Q: What does revPBE give for cubic MnNiSb (F-43m) (on the lattice of MnPtSb)?
A: The average DOS within approximately ±0.2 eV of the Fermi level is 0.393 states/eV per atom, the mean carrier speed at the Fermi energy is 5.992 10⁵ m/s, the DOS spin polarization near EF is 46.71 % and the maximum atom-resolved spin moment is 3.905 μ_B.
Experimentally, unstrained MnNiSb (half-Heusler, F-43m) has an ordered moment of 3.85 μB (for Mn, spin moment only, XMCD sum rules).

Q: What does PET-MAD-S 1.6+D3(BJ) (machine-learned potential) give for trigonal ordered GaTe0.5Se0.25S0.25 (P3m1) (-2.4% biaxial strain in the (0001) plane) (remark: without LO-TO splitting)?
A: The highest-frequency Γ mode without LO–TO splitting is 321 cm^-1.

Task: estimate the RPBE result for monoclinic TaMo7 (C2/m) (remark: without LO-TO splitting).
Answer: highest-frequency Γ mode without LO–TO splitting 255 cm^-1

Task: estimate the DFT (PBEsol) result for CdMnTe2 (Cm) (-0.75% biaxial strain in the (001) plane) (remark: doubtful).
Answer: average electron effective mass 1.27 m₀

Task: estimate the PBE+U result for KLi7Mn2O6 (C2/m).
Answer: E_f -1.94 eV/atom

Q: What does PET-MAD-S 1.6 (machine-learned potential) give for hexagonal Sn3Sb4 (P63/m)?
A: The elastic stiffness constant C44 is 7.68 GPa.

Task: estimate the DFT (PBEsol) result for zinc-blende GaSb (F-43m) (+1.6% uniaxial strain along [001], other dimensions held).
Answer: lowest optical phonon frequency at Γ (imaginary shown as negative) 216.1 cm^-1

Task: estimate the WC result for LiAlS2 (P3m1) (+3% biaxial strain in the (0001) plane, other dimensions held).
Answer: theoretical min. direct gap 1.203 eV

Task: estimate the DFT (PBEsol) result for rhombohedral V2WNb2C5 (R-3m) (+1% biaxial strain in the (0001) plane).
Answer: strain component in the direction normal to (0001) -0.861 %

Q: What does PBE+D3(BJ) give for Cu2PBr (P-6m2) (at 6 GPa)?
A: The length of lattice vector a is 3.859 Å, the c is 16.88 Å, the density is 5.444 g cm⁻³, the ⟨dNN⟩ is 2.266 Å, the minimum first-shell distance around Cu is 2.228 Å and the longest Cu bond length in the first coordination shell is 2.494 Å.

Task: estimate the DFT (PBE) result for MgCoNi2C (P4/mmm) (+3% shear strain between [100] and [001]) (remark: doubtful: it includes the strain energy of another functional's geometry).
Answer: strain energy 2.621 meV atom⁻¹

Task: estimate the MACE-MPA-0 (machine-learned potential) result for cubic MgLu2Ta (Fm-3m) (remark: doubtful: the cell is unstable against strain in DFT).
Answer: bulk modulus K 58 GPa